* gas-phase reaction WO2Cl → WOCl + O: a collision-limit estimate on r2SCAN-D4//PBE0-D3(BJ) with Lindemann falloff (remark: not checked against measurements) log10 of an upper bound on the rate constant in s⁻¹ (300 °C, in 100 Pa of N2) -49.3
* gas-phase reaction cyclo[CH2CH2CH2CH2CHCH] → cyclo[CH2CH2CH2CHCHCH] + H: a collision-limit estimate on PBE0-D3(BJ) with Lindemann falloff (remark: not checked against measurements) log10 of an upper bound on the rate constant in s⁻¹ (300 °C, in 100 Pa of N2) -13.1
* the gas-phase reaction CH3OH → CH3 + OH: a collision-limit estimate on PBE0-D3(BJ) with Lindemann falloff (remark: not checked against measurements) log10 of an upper bound on the rate constant in s⁻¹ (300 °C, in 100 Pa of N2) -19.4
* gas-phase reaction HN(CH3)2 → CH3NHCH2 + H: a collision-limit estimate on ωB97M(2)//PBE0-D3(BJ) with Lindemann falloff (remark: not checked against measurements) log10 of an upper bound on the rate constant in s⁻¹ (300 °C, in 100 Pa of N2) -17.8
* gas-phase reaction Ru(Me-amd)2(CO)2 → Ru(Me-amd)(CO)2 + Me-amd, Me-amd: N,N'-dimethylacetamidinate: a collision-limit estimate on ωB97M(2)//PBE0-D3(BJ) with Lindemann falloff (remark: not checked against measurements) log10 of an upper bound on the rate constant in s⁻¹ (300 °C, in 100 Pa of N2) -8.6
* the gas-phase reaction Si2H6 → 2 SiH3: a collision-limit estimate on CCSD(T)//PBE0-D3(BJ) with Lindemann falloff (remark: not checked against measurements) log10 of an upper bound on the rate constant in s⁻¹ (300 °C, in 100 Pa of N2) -11.2
* gas-phase reaction Al(CH3CH(CH3)O)(C2H5)2 → Al(C2H5)2 + CH3CH(CH3)O: a collision-limit estimate on r2SCAN-D4//PBE0-D3(BJ) with Lindemann falloff (remark: not checked against measurements) log10 of an upper bound on the rate constant in s⁻¹ (300 °C, in 100 Pa of N2) -22.3
* gas-phase reaction SiH3CH2CHCH2 → SiH3CHCHCH2 + H: a collision-limit estimate on PBE0-D3(BJ) with Lindemann falloff (remark: not checked against measurements) log10 of an upper bound on the rate constant in s⁻¹ (300 °C, in 100 Pa of N2) -14.4
* gas-phase reaction Ir(EtCp)(chd) → Ir(cyclo[C(CH2)CHCHCHCH])(chd) + CH3, chd: 1,3-cyclohexadiene: a collision-limit estimate on CCSD(T)//PBE0-D3(BJ) with Lindemann falloff (remark: not checked against measurements) log10 of an upper bound on the rate constant in s⁻¹ (300 °C, in 100 Pa of N2) -11.6
* gas-phase reaction NbI4 → NbI3 + I: a collision-limit estimate on ωB97M-V//PBE0-D3(BJ) with Lindemann falloff (remark: not checked against measurements; unsure, as CCSD(T) disagrees) log10 of an upper bound on the rate constant in s⁻¹ (300 °C, in 100 Pa of N2) -6.9
* gas-phase reaction CF3C(O)CCOH → CF3C(O)CCO + H: a collision-limit estimate on r2SCAN-D4//PBE0-D3(BJ) with Lindemann falloff (remark: not checked against measurements) log10 of an upper bound on the rate constant in s⁻¹ (300 °C, in 100 Pa of N2) -6.0
* gas-phase reaction RuCp2 → Ru(cyclo[CCHCHCHCH])Cp + H: a collision-limit estimate on CCSD(T)//PBE0-D3(BJ) with Lindemann falloff (remark: not checked against measurements) log10 of an upper bound on the rate constant in s⁻¹ (300 °C, in 100 Pa of N2) -25.5
* gas-phase reaction MoOF2 → MoF2 + O: a collision-limit estimate on PBE0-D3(BJ) with Lindemann falloff (remark: not checked against measurements) log10 of an upper bound on the rate constant in s⁻¹ (300 °C, in 100 Pa of N2) -43.7
* gas-phase reaction Si3H8 → SiH3SiH + SiH4: a collision-limit estimate on PBE0-D3(BJ) with Lindemann falloff (remark: not checked against measurements) log10 of an upper bound on the rate constant in s⁻¹ (300 °C, in 100 Pa of N2) -4.9
* gas-phase reaction CHCF → CCF + H: a collision-limit estimate on PBE0-D3(BJ) with Lindemann falloff (remark: not checked against measurements) log10 of an upper bound on the rate constant in s⁻¹ (300 °C, in 100 Pa of N2) -35.8
* gas-phase reaction cyclo[C(CH(CH3)2)CH2CH2C(CH3)CHCH] → cyclo[C(CH(CH3)2)CHCH2C(CH3)CHCH] + H: a collision-limit estimate on ωB97M(2)//PBE0-D3(BJ) with Lindemann falloff (remark: not checked against measurements) log10 of an upper bound on the rate constant in s⁻¹ (300 °C, in 100 Pa of N2) -12.3
* the gas-phase reaction Hf(N(CH3)2)4 → Hf(N(CH3)2)3 + N(CH3)2: a collision-limit estimate on ωB97M(2)//PBE0-D3(BJ) with Lindemann falloff (remark: not checked against measurements) log10 of an upper bound on the rate constant in s⁻¹ (300 °C, in 100 Pa of N2) -16.6
* the gas-phase reaction Pt(CH2CHCH2)2 → PtH(CH2CHCH2) + CH2CCH2: transition-state theory on CCSD(T)//PBE0-D3(BJ) with Lindemann falloff (remark: the same calculation in ωB97M-V missed its lab check on main-group rates; the saddle lies below the separated products; a bond opens before this saddle, over an unknown barrier) log10 of an upper bound on the rate constant in s⁻¹ (300 °C, in 100 Pa of N2) -4.7
* gas-phase reaction Al(CH3CH(CH2)CH3)2(CH3O) → Al(CH3CH(CH2)CH3)(CH3CHCH2)(CH3O) + CH3: a collision-limit estimate on ωB97M(2)//PBE0-D3(BJ) with Lindemann falloff (remark: not checked against measurements) log10 of an upper bound on the rate constant in s⁻¹ (300 °C, in 100 Pa of N2) -11.6
* gas-phase reaction Ru(MeCp)2 → Ru(cyclo[C(CH2)CHCHCHCH])(MeCp) + H: a collision-limit estimate on ωB97M-V//PBE0-D3(BJ) with Lindemann falloff (remark: not checked against measurements) log10 of an upper bound on the rate constant in s⁻¹ (300 °C, in 100 Pa of N2) -18.5
* gas-phase reaction CH2CHC(O)CHCHCCH → CH2CHCO + CHCHCCH: a collision-limit estimate on PBE0-D3(BJ) with Lindemann falloff (remark: not checked against measurements) log10 of an upper bound on the rate constant in s⁻¹ (300 °C, in 100 Pa of N2) -14.9
* the gas-phase reaction Ni(tmeda)Cl2 → Ni(tmeda)Cl + Cl, tmeda: tetramethylethylenediamine: a collision-limit estimate on ωB97M-V//PBE0-D3(BJ) with Lindemann falloff (remark: not checked against measurements) log10 of an upper bound on the rate constant in s⁻¹ (300 °C, in 100 Pa of N2) -15.6
* gas-phase reaction Rh(acac)3 → Rh(acac)2(CH3) + CH3C(O)CHCO, acac: acetylacetonate: transition-state theory on PBE0-D3(BJ) with Lindemann falloff (remark: the same calculation in ωB97M-V missed its lab check on main-group rates; a bond opens before this saddle, over an unknown barrier) log10 of an upper bound on the rate constant in s⁻¹ (300 °C, in 100 Pa of N2) -8.0
* gas-phase reaction Pt(CH3)2(cod) → Pt(CH3)(cod) + CH3, cod: 1,5-cyclooctadiene: a collision-limit estimate on ωB97M-V//PBE0-D3(BJ) with Lindemann falloff (remark: not checked against measurements) log10 of an upper bound on the rate constant in s⁻¹ (300 °C, in 100 Pa of N2) -7.9
* gas-phase reaction Ru(EtCp)2 → Ru(EtCp) + EtCp: a collision-limit estimate on ωB97M-V//PBE0-D3(BJ) with Lindemann falloff (remark: not checked against measurements; unsure, as CCSD(T) disagrees) log10 of an upper bound on the rate constant in s⁻¹ (300 °C, in 100 Pa of N2) -30.4
* gas-phase reaction WH2Cp2 → WCp2 + H2: a collision-limit estimate on r2SCAN-D4//PBE0-D3(BJ) with Lindemann falloff (remark: not checked against measurements; the products need a change of spin) log10 of an upper bound on the rate constant in s⁻¹ (300 °C, in 100 Pa of N2) 2.7
* gas-phase reaction CH3N(CH3)CH2C(CH3)O → CH3N(CH2)CH3 + CH3CO: a collision-limit estimate on ωB97M-V//PBE0-D3(BJ) with Lindemann falloff (remark: not checked against measurements) log10 of an upper bound on the rate constant in s⁻¹ (300 °C, in 100 Pa of N2) -7.9
* gas-phase reaction Ni(CH2CHCH2)2 → Ni + CH2CHCH2CH2CHCH2: transition-state theory on ωB97M(2)//PBE0-D3(BJ) with Lindemann falloff (remark: the same calculation in ωB97M-V missed its lab check on main-group rates; the saddle lies below the separated products; far from the other functionals; a ground state's spin is unsure; the products need a change of spin) log10 of an upper bound on the rate constant in s⁻¹ (300 °C, in 100 Pa of N2) -20.2
* gas-phase reaction Al(CH3CH(CH2)CH3)2(iPr-amd) → Al(CH3CH(CH3)NC(CH3)NCHCH3)(CH3CH(CH2)CH3)2 + CH3, iPr-amd: N,N'-diisopropylacetamidinate: a collision-limit estimate on PBE0-D3(BJ) with Lindemann falloff (remark: not checked against measurements) log10 of an upper bound on the rate constant in s⁻¹ (300 °C, in 100 Pa of N2) -8.2
* gas-phase reaction Al(N(CH3)2)2Cp → Al(N(CH3)2)(CH3N)Cp + CH3: a collision-limit estimate on r2SCAN-D4//PBE0-D3(BJ) with Lindemann falloff (remark: not checked against measurements) log10 of an upper bound on the rate constant in s⁻¹ (300 °C, in 100 Pa of N2) -8.5
* the gas-phase reaction AlHBr2 → AlBr2 + H: a collision-limit estimate on ωB97M(2)//PBE0-D3(BJ) with Lindemann falloff (remark: not checked against measurements) log10 of an upper bound on the rate constant in s⁻¹ (300 °C, in 100 Pa of N2) -18.5
* gas-phase reaction CH3C(CH3)O → CH3CO + CH3: a collision-limit estimate on r2SCAN-D4//PBE0-D3(BJ) with Lindemann falloff (remark: not checked against measurements) log10 of an upper bound on the rate constant in s⁻¹ (300 °C, in 100 Pa of N2) -11.0